PBEsol predicts that SrAgBi (space group P63/mmc) has a formation energy from the elements of -0.6 eV/atom.